Simulation summary

We ran DFT (r2SCAN) on an O atom (bonded to 1 In and 2 Ga; 2.68 Å from the defect) at interstitial H (charge +1; as a hydroxyl; nearest metals Zn at 2.6 Å, In at 2.6 Å, In at 2.7 Å, Ga at 3.4 Å and Ga at 3.4 Å) in non-crystalline InGaZnO4 formed by cooling at 270 kelvin per picosecond (remark: not checked against measurements; a learned potential made the glass; without the cell's charged background, about 0.2 eV higher per unit of positive charge; with the core hole its sign may differ) and found that its ΔEB(O 1s, initial state) with respect to the pristine-film O average is 0.07 eV and its initial-state ΔBE(O 1s) vs. the same atom without the defect is 0.11 eV.
When an O atom (bonded to 1 In, 1 Ga and 1 Zn; 3.56 Å from the defect) at interstitial H (charge +1; as a hydroxyl; nearest metals Zn at 2.3 Å, Ga at 2.4 Å, Zn at 2.7 Å, In at 2.8 Å and Ga at 2.9 Å) in amorphous In-Ga-Zn oxide (In:Ga:Zn = 3:1:2) is calculated with DFT (r2SCAN) (remark: not checked against measurements; a learned potential made the glass; without the cell's charged background, about 0.2 eV higher per unit of positive charge; with the core hole its sign may differ), the ΔEB(O 1s, initial state) with respect to the pristine-film O average is -0.01 eV and the initial-state ΔBE(O 1s) vs. the same atom without the defect is 0.30 eV.
We ran DFT (r2SCAN) on an O atom (bonded to 2 In, 1 Ga and 1 Zn; 2.94 Å from the defect) at an O vacancy holding one H (charge +1; as H on metal; the missing O was bonded to 2 In and 2 Zn; nearest metals Zn at 1.8 Å, In at 2.2 Å, Zn at 2.6 Å, In at 3.1 Å and Ga at 3.1 Å) in a-In–Ga–Zn–O with cation ratio In:Ga:Zn = 3:1:1 (remark: not checked against measurements; a learned potential made the glass; without the cell's charged background, about 0.2 eV higher per unit of positive charge; with the core hole its sign may differ) and found that its ΔEB(O 1s, initial state) with respect to the pristine-film O average is 0.85 eV and its initial-state ΔBE(O 1s) vs. the same atom without the defect is 0.18 eV.
We ran DFT (r2SCAN) on an O atom (bonded to 2 In and 1 Ga; 2.87 Å from the defect) at an O vacancy (charge +2; the missing O was bonded to 3 In and 1 Zn; nearest metals In at 2.2 Å, In at 2.6 Å, Zn at 2.7 Å, In at 2.7 Å and In at 3.3 Å) in a-In–Ga–Zn–O with cation ratio In:Ga:Zn = 2:1:1 (remark: not checked against measurements; a learned potential made the glass; includes a lasting rearrangement of the glass; without the cell's charged background, about 0.2 eV higher per unit of positive charge; with the core hole its sign may differ) and found that its ΔEB(O 1s, initial state) with respect to the pristine-film O average is -0.01 eV and its initial-state ΔBE(O 1s) vs. the same atom without the defect is 0.18 eV.